Compound & Functional & Remark & Computed E$_{Tauc}$ [eV] & Index of refraction at 633 nm \\
\hline
non-crystalline Al$_{12.8}$La$_{10.4}$Ba$_{8.4}$Zr$_{8.4}$O$_{60}$ & r²SCAN with HSE06's shift & a learned potential made the glass & 5.35 & 1.908 \\